In3GaSe4 (Cm, monoclinic), +3.6% strain along [010], no Poisson relaxation; PET-OMat-S+D3(BJ) (machine-learned potential); lowest zone-center optical phonon frequency (negative if imaginary) 38.48 cm-1